When neutral Mo on the Ru site in Mo5RuIrAl intermetallic (space group Pmm2) (32-atom host supercell, chemical potentials taken from the elemental phases) is calculated with MACE-MPA-0 (machine-learned potential), the formation energy is -0.13 eV.
We ran r2SCAN+D3(BJ) on a neutral Ag-site vacancy (site 4 of 4) in AgAl intermetallic (space group I4mm) (24-atom cell, Al-rich growth conditions) and found that its formation energy is 0.83 eV.
When neutral interstitial Ti in ZrTiCSe (space group P6_3mc) (32-atom host supercell, chemical potentials taken from the elemental phases) is calculated with MS0 (remark: doubtful: it includes the strain energy of another functional's geometry), the formation energy is 4.43 eV.
We ran SevenNet-l3i5 (machine-learned potential) on a neutral Zr-site vacancy in a sheet of Zr2TiS6 (zirconium titanium sulfide) (27-atom host supercell, chemical potentials taken from the elemental phases) and found that its formation energy is 6.45 eV.
When a neutral Ni interstitial in trigonal BaSi2 (space group P-3m1) (54-atom cell, Si-rich growth conditions) is calculated with PET-OMat-S (machine-learned potential), the formation energy is 0.91 eV.
When neutral interstitial N in Zr2N2O (space group I4/mmm) (25-atom host supercell, chemical potentials taken from the elemental phases) is calculated with r2SCAN meta-GGA, the formation energy is 2.68 eV.
We ran PET-OMat-S (machine-learned potential) on a neutral Al-on-P antisite in InAl2PSb2 (space group P3m1) (54-atom cell, from the pure elements) and found that its formation energy is 1.84 eV.
We ran TM on neutral Fe on the Al site (8-fold site) in Fe2AlSi (iron aluminum silicide) (space group Pm-3m) (32-atom host supercell, chemical potentials taken from the elemental phases) (remark: doubtful: it includes the strain energy of another functional's geometry) and found that its formation energy is 0.43 eV.
When a neutral Ge-site vacancy (3-fold site) in Sr2PdGe2 (strontium palladium germanide) (space group C2/m) (30-atom host supercell, chemical potentials taken from the elemental phases) is calculated with PET-OMat-S (machine-learned potential), the formation energy is 1.49 eV.
When a neutral Cu-site vacancy (site 3 of 3) in AgCu3Al2 intermetallic (space group P3m1) (54-atom host supercell, chemical potentials taken from the elemental phases) is calculated with r2SCAN meta-GGA, the formation energy is 0.85 eV.
When a neutral Zr-site vacancy (site 3 of 3) in Zr5CN4 (space group Immm) (30-atom host supercell, chemical potentials taken from the elemental phases) is calculated with r2SCAN meta-GGA, the formation energy is 4.21 eV.
When neutral Al on the Ga site (site 2 of 2) in ordered Ga0.5Al0.5P (space group Pmm2) (48-atom host supercell, chemical potentials taken from the elemental phases) is calculated with AM05 (remark: doubtful: it includes the strain energy of another functional's geometry), the formation energy is -0.22 eV.
When a neutral Al vacancy in Ti2AlC (space group R3m) (64-atom cell, from the pure elements) is calculated with r2SCAN meta-GGA, the formation energy is 2.81 eV.
When a neutral I-site vacancy in H6CdI2C2N2O2 (space group P-1) (30-atom host supercell, chemical potentials taken from the elemental phases) is calculated with r2SCAN+rVV10 (remark: doubtful: it includes the strain energy of another functional's geometry), the formation energy is 3.17 eV.
We ran MACE-MPA-0 (machine-learned potential) on neutral Zn on the Ti site in HfTiZnGa intermetallic (space group I-4m2) (32-atom host supercell, chemical potentials taken from the elemental phases) and found that its formation energy is 0.56 eV.
When neutral interstitial Se in Pb7S5SeTe (space group Imm2) (28-atom host supercell, chemical potentials taken from the elemental phases) is calculated with HSE06 hybrid DFT (remark: doubtful: it includes the strain energy of another functional's geometry), the formation energy is 1.48 eV.
We ran DFT-LDA on a neutral Ge-on-Sr antisite in SrGeSe3 (space group C2/m) (30-atom cell, from the pure elements) (remark: doubtful: it includes the strain energy of another functional's geometry) and found that its formation energy is 4.39 eV.
We ran DFT (PBEsol) on a neutral Si-site vacancy (next to 4 Si and 8 Ti) in ZrTi3V2Si6 (zirconium titanium vanadium silicide) (space group Pm) (24-atom host supercell, chemical potentials taken from the elemental phases) and found that its formation energy is 2.09 eV.
When a neutral As vacancy (4-fold site) in YPdAs2 (space group C2/m) (32-atom cell, from the pure elements) is calculated with PET-OMAD-S (machine-learned potential), the formation energy is 1.43 eV.
When a neutral Se-site vacancy (4-fold site) in Bi2Se3 (bismuth selenide) (space group P-1) (30-atom cell, Bi-rich growth conditions) is calculated with DFT (PBEsol), the formation energy is 1.00 eV.
When a neutral Zn-on-Cd antisite (site 1 of 3) in Cd3Zn4O7 (space group R3m) (42-atom cell, from the pure elements) is calculated with GAM (remark: doubtful: it includes the strain energy of another functional's geometry), the formation energy is -1.45 eV.
We ran r2SCAN+SOC on neutral Rh on the Ga site in YRh4Ga2Al intermetallic (space group R-3m) (32-atom host supercell, chemical potentials taken from the elemental phases) (remark: doubtful: it includes the strain energy of another functional's geometry) and found that its formation energy is 1.71 eV.
When neutral Ga on the La site in La2Rh4GaSn3 intermetallic (space group P-4m2) (30-atom host supercell, chemical potentials taken from the elemental phases) is calculated with r2SCAN+SOC (remark: doubtful: it includes the strain energy of another functional's geometry), the formation energy is 2.75 eV.
We ran PET-OMat-S (machine-learned potential) on a neutral Sc-site vacancy in ScFeSi (scandium iron silicide) (space group P4/nmm) (24-atom host supercell, chemical potentials taken from the elemental phases) and found that its formation energy is 3.12 eV.